Simulation summary

According to HSE, magnesium-site tungsten (W_Mg) in ordered Mg₀.₂₅Zn₀.₇₅Se [P4̄3m, no. 215] (an ordered alloy) has a minimum W–Se interatomic distance in charge state +2 of 2.43 Å, an off-center displacement of W (charge state +2) of 0.02 Å, a minimum W–Se interatomic distance in charge state +1 of 2.49 Å, an off-center displacement of W (charge state +1) of 0.15 Å, a minimum W–Se interatomic distance in charge state 0 of 2.55 Å and an off-center displacement of W (charge state 0) of 0.01 Å.